Q: What does transition-state theory on ωB97M-V//r2SCAN+rVV10 give for the reaction O-H* + AlHMe2 → O-AlHMe* + CH4 (AlHMe2 = hydridodimethylaluminium) on amorphous SiO2 with 4.1 OH per nm² (1.45 nm² cell, gas at 10 Pa) (remark: r2SCAN+rVV10 missed its lab check on sticking probabilities; one patch of a glass that a learned potential made; the slab has a lower form)?
A: The Arrhenius activation energy referenced to the adsorbed state at 250 °C is 0.42 eV, the log10(k/s⁻¹) from the adsorbed state at 250 °C is 8.4, the log10 of the rate constant of the reverse reaction in s⁻¹ at 250 °C is -1.1 and the lg of the reactive collision probability at the surface at 250 °C is 0.0.

Task: estimate the transition-state theory on r2SCAN+rVV10 result for the reaction MoOCl3* + H2 → MoHOCl2* + HCl on Cu2O(100) with 5.6 bridging OH per nm² (a model of copper's native oxide), carrying the product of O-H* + MoOCl4 → O-MoOCl3* + HCl (1.43 nm² cell, gas at 10 Pa) (remark: not checked against measurements; the precursor's own reaction is doubtful).
Answer: Arrhenius activation energy referenced to the adsorbed state at 250 °C 1.02 eV, log10 of the forward prefactor in s⁻¹ at 250 °C, with the adsorbed state as the initial state 9.7, log10(k/s⁻¹) from the adsorbed state at 250 °C -0.1, log10 of the rate constant of the reverse reaction in s⁻¹ at 250 °C 12.1, Arrhenius activation energy for product desorption into the gas phase at 250 °C 0.29 eV and log10 of the pre-exponential factor for product desorption in s⁻¹ at 250 °C 14.8

Q: What does transition-state theory on optB88-vdW//r2SCAN+rVV10 give for the reaction [C6H6N]* + Hf(MeCp)2Me2 → Me* + [C6H6N]Hf(MeCp)2Me* (Hf(MeCp)2Me2 = dimethylbis(methylcyclopentadienyl)hafnium) at a full inhibitor layer of aniline (bound by aniline → C6H6N* + ½ H2; 2.7 per nm²) on bare W(110) surface (supercell area 1.48 nm², p_gas = 10 Pa) (remark: not checked against measurements; with estimated vibrations)?
A: The Arrhenius activation energy referenced to the adsorbed state at 250 °C is 0.91 eV, the log10(k/s⁻¹) from the adsorbed state at 250 °C is 2.6, the log10 of the rate constant of the reverse reaction in s⁻¹ at 250 °C is 1.9 and the log10 of the gross forward rate per site in s⁻¹ at 250 °C, not corrected for the reverse reaction is -2.9.

Q: What does transition-state theory on rev-vdW-DF2//r2SCAN+rVV10 give for the reaction MoCl5 → MoCl4* + Cl* at a full inhibitor layer of acetylacetone (enol) (bound by Hacac + OH* → C5H7O2* + H2O; 3.3 per nm²), less one molecule per cell, on amorphous HfO2 film surface with an areal OH density of 6.7/nm² (supercell area 1.19 nm², p_gas = 10 Pa) (remark: not checked against measurements; from a constrained structure, not a true saddle; one patch of a glass that a learned potential made; the inhibitors move aside, over an unknown barrier; the top may be a constrained point on the way into the layer; with estimated vibrations)?
A: The Arrhenius activation energy referenced to the adsorbed state at 400 °C is 0.40 eV, the log10(k/s⁻¹) from the adsorbed state at 400 °C is 9.0 and the log10 of the gross forward rate per site in s⁻¹ at 400 °C, not corrected for the reverse reaction is 0.8.

Task: estimate the transition-state theory on r2SCAN+rVV10 result for the reaction SiMe3(NMe2) → C5H14NSi* + H* (by C-H scission, on the surface's metal atoms; SiMe3(NMe2) = (dimethylamino)trimethylsilane) on bare cubic TaN(100), distorted (supercell area 1.54 nm², p_gas = 10 Pa) (remark: this method missed its lab check on sticking probabilities; a structure isn't fully relaxed; the ideal slab's distortion is peculiar to this cell).
Answer: Arrhenius activation energy referenced to the adsorbed state at 250 °C 0.59 eV, log10 of the forward prefactor in s⁻¹ at 250 °C, with the adsorbed state as the initial state 12.4, log10(k/s⁻¹) from the adsorbed state at 250 °C 6.8, log10 of the rate constant of the reverse reaction in s⁻¹ at 250 °C -5.6 and lg of the reactive collision probability at the surface at 250 °C -0.4

Q: What does transition-state theory on optB88-vdW//r2SCAN+rVV10 give for the reaction HfCp(NMe2)3 → C11H22HfN3* + H* (by C-H scission; HfCp(NMe2)3 = (cyclopentadienyl)tris(dimethylamido)hafnium) at a full inhibitor layer of octylphosphonic acid (bound by OctPO3H2 → PC8H18O3* + ½ H2; 5.4 per nm²) on bare Cu(111) surface (supercell area 1.48 nm², p_gas = 10 Pa) (remark: not checked against measurements; a surface atom is drawn up, over an unknown barrier; from a constrained structure, not a true saddle; its electronic state is in doubt; with estimated vibrations)?
A: The Arrhenius activation energy referenced to the adsorbed state at 250 °C is 4.18 eV, the log10(k/s⁻¹) from the adsorbed state at 250 °C is -27.5 and the lg of the reactive collision probability at the surface at 250 °C is -40.2.

Task: estimate the transition-state theory on rev-vdW-DF2//r2SCAN+rVV10 result for the reaction Ta(NtBu)(NMe2)3 → Ta(NtBu)(NMe2)2* + NMe2* (Ta(NtBu)(NMe2)3 = (tert-butylimido)tris(dimethylamido)tantalum) at a full inhibitor layer of (dimethylamino)trimethylsilane (bound by SiMe3(NMe2) → SiC5H14N* + ½ H2; 2.0 per nm²), less one molecule per cell, on bare Mo(110) (1.54 nm² cell, gas at 10 Pa) (remark: not checked against measurements; with estimated vibrations).
Answer: Arrhenius activation energy referenced to the adsorbed state at 250 °C 0.82 eV, log10(k/s⁻¹) from the adsorbed state at 250 °C 5.2, log10 of the rate constant of the reverse reaction in s⁻¹ at 250 °C 7.7 and log10 of the gross forward rate per site in s⁻¹ at 250 °C, not corrected for the reverse reaction 4.0

Task: estimate the transition-state theory on HSE06-D3(BJ)//r2SCAN+rVV10 result for the reaction [C5H7O2]* + Mo(C6H6)2 → [C5H7O2]Mo(C6H6)* + C6H6 at a full inhibitor layer of acetylacetone (enol) (bound by Hacac + NH2* → C5H7O2* + NH3; 3.4 per nm²) on amorphous Si3N4 with 4.3 NH2 and 4.3 NH per nm² (1.16 nm² cell, gas at 10 Pa) (remark: not checked against measurements; from a constrained structure, not a true saddle; its edge-sharing tetrahedra may be unusually reactive; one patch of a glass that a learned potential made; the slab has a lower form; the top may be a constrained point on the way into the layer; with estimated vibrations).
Answer: Arrhenius activation energy referenced to the adsorbed state at 250 °C 1.96 eV and log10(k/s⁻¹) from the adsorbed state at 250 °C -6.6